First-principles data

polar Pca2₁ Hf0.5Zr0.5O2 containing Ba on 3.12% of cation sites together with compensating O-site vacancies on 1.56% of O sites, film orientation (111), biaxial strain -1%, one Zr16Hf15BaO63 SQS, switching path: uniform, via Pbcm, oxygen through the cation planes by DFT (PBEsol) (remark: not checked against measurements) → switching barrier 138.1 meV per formula unit, energy of the reversed state relative to the start, with the dopants left in place -1.5 meV per formula unit, spontaneous polarization (half the charge switched along c) 62.9 μC/cm²
surface step Ir(acac)2* + O* → Ir(acac)* + CH3C(O)2CHC(CH3)O* on the iridium (100) surface, acac: acetylacetonate by optB88-vdW//rev-vdW-DF2 (remark: this method puts whole depositions too far uphill) → reaction energy (each species adsorbed separately) 0.06 eV
ZnTe (F-43m) with In on 6.25% of the Zn sites (1.1×10²¹ cm⁻³), periodic array of neutral dopants, at the undoped r2SCAN+rVV10 lattice, no spin-orbit coupling by LAK on r2SCAN geometries (remark: not checked against measurements; its carriers are neither clearly free nor bound; the conduction band edge is ill-defined) → shift on doping of the lowest level into which the conduction band edge splits (majority spin) -0.637 eV, spectral weight of the lowest level into which the conduction band edge splits (majority spin) 33 %, shift on doping of the second-lowest level into which the conduction band edge splits (majority spin) 0.086 eV, spectral weight of the second-lowest level into which the conduction band edge splits (majority spin) 64 %
α-quartz SiO2 (space group No. 154), oxygen–silicon divacancy (Va_O–Va_Si), lowest-energy structure taken separately for each charge by HSEsol (remark: depends on the cell's size; not checked against measurements) → relaxation volume (charge -2, Fermi level at the valence band top) -89.9 Å³, relaxation volume (charge -2, Fermi level at the conduction band bottom) -123.2 Å³, slope of the formation energy with tensile biaxial strain in the (001) plane (charge -2, Fermi level at the valence band top) 348 meV/%, slope of the formation energy with tensile strain under uniaxial stress along [100] (charge -2, Fermi level at the valence band top, minimum over orientations) -7 meV/%, slope of the formation energy with tensile strain under uniaxial stress along [100] (charge -2, Fermi level at the valence band top, maximum over orientations) 380 meV/%
surface reaction SiH3Cl_ad → SiH3_ad + Cl_ad on Si-terminated WSi2(112) (tetragonal phase) in the presence of 12.9 coadsorbed O per nm², 1.24 nm² surface supercell by rev-vdW-DF2 (remark: not checked against measurements; the surface itself rearranges; it may split as it lands; may include a further rebuilding of the surface) → reaction energy (each species adsorbed separately) -0.39 eV
borophosphosilicate glass with three B and two P to 14 Si (modelled as Si28B6P4O75), reaction Si-O + HCl → Si-Cl + H-O of one molecule with one Si-O bond, at one 1.61 Å bond picked as typical, with the attacked Si bonded to 4 O, and the leaving O to 2 Si at an angle of 150° to the bond by r2SCAN+rVV10 (remark: this method missed its lab check on reaction energies; the glass is a bond-switching model) → free energy of reaction (each gas at 1 bar, 25 °C) 1.47 eV, free energy of reaction (each gas at 1 bar, 400 °C) 2.03 eV, free energy of reaction (each gas at 1 bar, 900 °C) 2.75 eV
Si–Si bond breaking by HF attack on SiH(SiH3)2-SiH3 in water (cluster model for Si), direct mechanism with no adduct intermediate, 6 additional explicit waters, etchant concentration 1 mol/L by r2SCAN-D4/SMD//B3LYP-D4 (remark: this method missed its lab check) → Gibbs energy barrier at 25 °C (largest rise from the reactants or any minimum reached first) 123.0 kJ/mol, log10 of the Eyring rate per bond in s⁻¹ (25 °C, 1 mol/L of etchant) -8.7
polar Pca2₁ Hf0.5Zr0.5O2 containing Y on 12.5% of cation sites together with compensating O-site vacancies on 3.12% of O sites, film orientation (111), +2% biaxial strain, single quasi-random Hf14Zr14Y4O62 supercell, lowest unconstrained path located for switching 32 formula units by r2SCAN+rVV10 (remark: not checked against measurements; the polar phase is strongly distorted) → switching barrier 48.2 meV per formula unit
amorphous gallium zinc oxide with an atomic Ga:Zn ratio of 1:2, Zn atom (bonded to 4 O; 2.72 Å from the defect) at an O vacancy holding two H (charge +2; as one H on metal and a hydroxyl; the missing O was bonded to 2 Ga and 1 Zn; nearest metals Ga at 1.9 Å, Ga at 1.9 Å, Ga at 2.9 Å, Zn at 3.0 Å and Zn at 3.3 Å) by LAK on r2SCAN geometries (remark: such values missed their lab check; a learned potential made the glass) → quadrupole coupling C_Q of ⁶⁷Zn 17.3 MHz
t-phase HfO2 (space group P42/nmc) with 6.25 cation% Ba and 12.5 cation% Ta, fully relaxed, single Hf26Ta4Ba2O64 SQS by r2SCAN+rVV10 (remark: not checked against measurements; the tetragonal cell is distorted, and is tetragonal only on average) → mean optical permittivity 4.81
cubic ZnTe, Ge dopant on a Zn site (Ge_Zn), lowest-energy structure taken separately for each charge by HSE06 hybrid DFT (remark: not checked against measurements) → transition level above the valence band top at a hydrostatic volume change of -1.5% (+2/+1) 0.528 eV, transition level above the valence band top at a hydrostatic volume change of +1.5% (+2/+1) 0.537 eV, transition level above the valence band top at -2% biaxial strain in the (001) plane (+2/+1) 0.466 eV, transition level above the valence band top at +2% biaxial strain in the (001) plane (+2/+1) 0.439 eV, transition level above the valence band top at -1% strain under uniaxial stress along [110] (+2/+1) 0.481 eV, transition level above the valence band top at +1% strain under uniaxial stress along [110] (+2/+1) 0.507 eV
ordered Hf0.5Zr0.5O2 (space group No. 7), F dopant on an O site neighboring a Ga dopant on a Hf site (F_O–Ga_Hf), polar orthorhombic phase, Hf and Zr in alternate (001) planes, charge +1, spin 1/2, on the O site with 2 Hf and 1 Zr at a mean 2.11 Å, about C1 symmetry, nucleus: O with 1 Hf at 2.05 Å and 2 Zr at 2.05 to 2.17 Å, 2.76 Å from the atom with the most spin by HSE06 hybrid DFT (remark: a lower, rearranged state exists) → isotropic ¹⁷O hyperfine coupling a -7.70 MHz, axial ¹⁷O hyperfine coupling b (A∥ = a + 2b) -5.66 MHz, quadrupole coupling eQVzz/h of ¹⁷O -1.39 MHz, field-gradient asymmetry η 0.30, net spin on the atom (in its Voronoi cell) 0.030 electrons, net s spin on the atom (in its PAW sphere) 0.001 electrons
OH adsorbate on Rh(211) precovered with acetylacetonate (acac) at an areal density of 1.7 nm⁻², 1.78 nm² cell, acac: acetylacetonate by rev-vdW-DF2 (remark: this method missed its lab check on clean surfaces; the clean surface's cell may differ in width) → change in adsorption energy from the clean surface (positive if weaker) 0.02 eV
interstitially incorporated Pt in amorphous Ir45Ta55, optimized from starting points in the largest free-volume pockets, avg. over sites by r2SCAN meta-GGA (remark: a learned potential made the glass) → Bader charge of Pt (at the easiest hop's saddle) -1.29 e, Bader volume of Pt (at the easiest hop's saddle) 19.6 Å³, magnetic moment of Pt (at the easiest hop's saddle) 0 μB, distance from Pt to its nearest atom (at the easiest hop's saddle) 2.51 Å
amorphous indium gallium oxide with an atomic In:Ga ratio of 1:2, O atom (bonded to 3 Ga at 1.82 to 2.02 Å), quenched sample no. 3, free of defects by HSE06 on r2SCAN geometries (remark: such values missed their lab check; a learned potential made the glass) → quadrupole coupling C_Q of ¹⁷O 5.01 MHz
zero-bias MIM junction of FE Hf0.5Zr0.5O2(001) (Pca2_1) with Ag(111) on both sides, single-domain ordered-alloy film of 8 cation layers, abrupt interfaces, fcc-Ag coherently strained to the film, cubic fluorite as the polarization reference by r2SCAN+rVV10 (remark: the same calculation in HSE06 missed its lab check) → electron barrier (interface that the polarization points toward) 2.29 eV
hafnon (HfSiO4), P dopant on a Si site neighboring H at an interstitial site (P_Si–H_i), charge -1, spin 1/2, about C1 symmetry, nucleus: O with 1 P at 1.73 Å and 2 Hf at 2.09 to 2.12 Å, 1.73 Å from the atom with the most spin by HSE06 hybrid DFT (remark: this charge is never the stable one) → isotropic ¹⁷O hyperfine coupling a -74.6 MHz, axial ¹⁷O hyperfine coupling b (A∥ = a + 2b) -13.1 MHz, net spin on the atom (in its Voronoi cell) 0.090 electrons, net s spin on the atom (in its PAW sphere) 0.008 electrons, net p spin on the atom (in its PAW sphere) 0.059 electrons
perovskite SrZrO3 with 2 substitutional Ga_Zr and 1 V_O in 8 formula units, most favourable arrangement found, vanishing stress tensor, Amm2 by DFT (PBEsol) (remark: not checked against measurements; its symmetry isn't settled; a negative frequency is imaginary) → lowest zone-center optical phonon (39-atom cell, no LO-TO splitting) -14 cm-1, highest zone-center optical phonon (39-atom cell, no LO-TO splitting) 790 cm-1
amorphous InGaZnO4 (cooled at 270 K/ps), O atom (neighbours Ga at 1.84 Å (which has 2 O), Ga at 1.94 Å (5 O), In at 2.18 Å (6 O); 2.68 Å from the defect) at an O vacancy holding one H (charge 0; as H on metal; the missing O was bonded to 1 In, 1 Ga and 1 Zn; nearest metals Ga at 1.3 Å, Zn at 2.2 Å, In at 2.3 Å, In at 3.1 Å and Ga at 3.5 Å) by LAK on r2SCAN geometries (remark: a learned potential made the glass; it may ionize in a larger cell; this form is never the stable one in HSE06) → net s spin on the atom (in its PAW sphere) 0.005 electrons, net p spin on the atom (in its PAW sphere) 0.065 electrons
reaction Hf(N(CH3)2)3(NH)* + H* → Hf(N(CH3)2)2(NH)* + HN(CH3)2* on Hf/N-terminated HfN(100) by rev-vdW-DF2 (remark: a much lower path may exist) → Hf-N distance in the transition state (breaking bond) 2.90 Å, N-H distance in the transition state (forming bond) 1.41 Å, magnitude of the transition state's imaginary frequency (rigid slab) 1253 cm-1, net Bader charge on the adsorbate in the transition state -0.64 e, zero-point correction to the forward barrier 0.03 eV
tetragonal SrTiO3 (space group I4/mcm), Mn on Ti's site, net spin 4 μB at charge -1 and 5 μB at charge -2 by HISS (remark: the carrier changes its orbital on the way; depends on the cell's size; may include a distortion of the host itself; such barriers missed their lab check, and real ones can be far lower) → classical capture barrier from the configuration-coordinate curves (electron capture at charge -1) 0.04 eV, Marcus capture barrier (electron capture at charge -1) 0.04 eV, Marcus capture barrier (hole capture at charge -2) 0.40 eV
Si(100)-(2×1):Cl with one Cl per dimer Si atom, one impact of a neutral 75 eV Ar atom, normal-incidence trajectory aimed 0.1 Å off the highest atom (Cl), 0.10 Å from Cl at height 1.9 Å above the top and 0.67 Å from top-level Si, slab at 0 K by r2SCAN molecular dynamics (remark: one trajectory, not a mean) → closest approach of the projectile to any Cl atom 1.22 Å, closest approach of the projectile to any Si atom 2.92 Å, greatest recoil energy of any of the slab's Si atoms 29.63 eV, greatest recoil energy of any of the slab's Cl atoms 49.39 eV
gaseous LuOF, name: fluorooxolutetium by G0W0@ωB97X-D3(BJ)//ωB97X-D3(BJ) (remark: not checked against measurements) → binding energy of occupied level 7 (counted from the highest, with levels of like energy grouped) 24.4 eV, binding energy of occupied level 8 (counted from the highest, with levels of like energy grouped) 33.1 eV, binding energy of occupied level 9 (counted from the highest, with levels of like energy grouped) 36.2 eV
SiF2(NH2)2 + NH3 → SiF(NH2)3 + HF (gas-phase protonolysis) by PBE0-D3(BJ)//ωB97X-D3(BJ) → reaction enthalpy at 298 K 86.4 kJ/mol
amorphous In-Ga-Zn oxide (In:Ga:Zn = 4:1:1), In atom (with a share of the trapped electrons; neighbours O at 2.08, 2.15 and 2.16 Å; nearest metal Zn at 2.74 Å; 1.78 Å from the defect) at an O vacancy with one H 4.2 Å away (charge -1; as H on metal; the missing O was bonded to 1 In and 2 Ga; the metals nearest to the vacant site are Zn at 1.7 Å, In at 1.8 Å, In at 2.3 Å, In at 2.4 Å and Ga at 3.5 Å) by HSE06 ΔSCF on r2SCAN geometries (remark: not checked against measurements; a learned potential made the glass; metals trap two of the electrons, and in HSE06 such forms are almost never as stable as charge +1; without the cell's charged background, about 0.2 eV higher per unit of positive charge) → core-level In 3d binding-energy shift (relative to its element's mean in the defect-free film) 0.07 eV
amorphous gallium zinc oxide (2:1 Ga:Zn) with one O replaced by N, original local environment of the O site: 2 Ga at 1.94 and 2.13 Å, 2 Zn at 1.97 and 1.98 Å by r2SCAN meta-GGA (remark: a learned potential made the glass; not checked against measurements, and a related check on crystals missed; one site in one model; includes a lasting rearrangement of the glass) → transition level above valence band (+1/-1) 0.44 eV
θ-Al2O3 (space group No. 12), Si dopant on an Al site neighboring a Si dopant on an Al site (Si_Al–Si_Al), charge +1, spin 1/2, on the Al site with 4 O at a mean 1.77 Å and the Al site with 4 O at a mean 1.77 Å, about Cs symmetry, nucleus: Si with 4 O at 1.67 to 1.73 Å, part of the defect and with the most spin, mean of 2 alike by r2SCAN on HSE06 geometries (remark: this charge is never the stable one; the isotropic part lacks core polarization) → isotropic ²⁹Si hyperfine coupling a -311 MHz, axial ²⁹Si hyperfine coupling b (A∥ = a + 2b) -26.1 MHz
diamond-cubic Ge (space group No. 227), Tc substitutional (Tc_Ge), lowest-energy structure taken separately for each charge by r2SCAN meta-GGA → lowest principal value of the elastic dipole (positive if it expands the crystal) (charge 0) -0.3 eV, middle principal value of the elastic dipole (positive if it expands the crystal) (charge 0) -0.3 eV, highest principal value of the elastic dipole (positive if it expands the crystal) (charge 0) 0.5 eV
short-circuited V(001)/BaTiO3(001)/V(001) capacitor with a tetragonal P4mm film, 17 cation planes thick, ending in BaO, bcc V strained to fit the film, started as one domain, polarity named as it started, at the interface that the polarization points toward by r2SCAN+rVV10 (remark: not checked against measurements; the electrode is strained by up to 5.9%; the film split into two opposed domains, so its polarization and field are only means) → areal density of contacts from the film's O to the electrode's V 6.4 per nm², shortest length of contacts from the film's O to the electrode's V 1.81 Å, mean length of contacts from the film's O to the electrode's V 1.81 Å, areal density of contacts from the film's Ba to the electrode's V 31.8 per nm², shortest length of contacts from the film's Ba to the electrode's V 2.88 Å, mean length of contacts from the film's Ba to the electrode's V 3.49 Å
polar orthorhombic (Pca21) ZrO2 with Ho on 18.8% of the cation sites and compensating vacancies on 4.69% of the O sites, stress-free, one quasi-random Zr26Ho6O61 cell by r2SCAN+rVV10 (remark: not checked against measurements; the polar phase is strongly distorted; a more distorted form of the stress-free polar phase is lower) → Hill bulk modulus 197 GPa, Hill shear modulus 81 GPa
SiHF2N(CH3)2 + HF → SiF3N(CH3)2 + H2 (gas-phase protonolysis) by transition-state theory with Eckart tunneling on ωB97M-V//ωB97X-D3(BJ) (remark: this method missed its lab check on rates) → log10 of the rate constant in cm³ molecule⁻¹ s⁻¹ (100 °C, high-pressure limit) -28.2, log10 of the rate constant in cm³ molecule⁻¹ s⁻¹ (200 °C, high-pressure limit) -25.2, log10 of the rate constant in cm³ molecule⁻¹ s⁻¹ (300 °C, high-pressure limit) -23.1, log10 of the rate constant in cm³ molecule⁻¹ s⁻¹ (400 °C, high-pressure limit) -21.7
a shorted capacitor of polar (Pca21) ZrO2 (001) between Mo(110) electrodes, 8 cation planes thick, bcc Mo strained to fit the film, abrupt single-domain model, polarization counted from cubic fluorite, with 1 O added for each outermost cation at its top interface, polarized toward the top interface by PBEsol on r2SCAN+rVV10 geometries (remark: not checked against measurements) → out-of-plane electric field in the film (negative if it opposes the polarization) 0.2 MV/cm